First-principles data

According to PBEsol, HfSeTe (P-6m2) (remark: doubtful: it includes the strain energy of another functional's geometry) has an energy of formation of -0.91 eV/atom. According to r2SCAN, CuZnPb2O6 (R3) (remark: doubtful: it includes the strain energy of another functional's geometry) has an energy of formation of -1.04 eV/atom. According to PBEsol, ordered Pd2Si0.5Ge0.5 (P-6m2) has an energy of formation of -0.50 eV/atom. According to optB88-vdW, Ga5AlSb6 (P3m1) has an energy of formation of -0.17 eV/atom. At the PBE+U level, Na2Mn2Ag3O6 (P-31m) shows an energy of formation of -1.32 eV/atom. At the PBE+U level, BaY2FeO5 (P4/mbm) shows an energy of formation of -3.18 eV/atom. According to MACE-MPA-0 (machine-learned potential), ordered Zn0.875Hg0.125S (P3m1) has an energy of formation of -0.72 eV/atom. According to LAK, AgIn2 (P6/mmm) (remark: doubtful: it includes the strain energy of another functional's geometry) has an energy of formation of 0.14 eV/atom.